DFT results

| Compound | System | Theory | Remark | O 1s core-level binding energy shift relative to the O average in the defect-free film [eV] |
|---|---|---|---|---|
| InGaZnO₄ in the amorphous phase | O atom (neighbours Ga at 1.86 Å (which has 4 O), Zn at 1.91 Å (4 O), Zn at 2.10 Å (5 O), Ga at 2.29 Å (5 O); 2.37 Å from the defect) at an O vacancy (charge +2; the missing O was bonded to 2 In, 1 Ga and 1 Zn; nearest metals Ga at 2.2 Å, Zn at 2.4 Å, In at 2.4 Å, In at 3.0 Å and Zn at 3.4 Å) | r2SCAN ΔSCF | not checked against measurements; a learned potential made the glass; without the cell's charged background, about 0.2 eV higher per unit of positive charge | 0.27 |